## Cu2 Ni1 O3 (space group P42/mmc, tetragonal)
PET-MAD-S 1.6 (machine-learned potential) results
atomic volume: 10.3 A^3/atom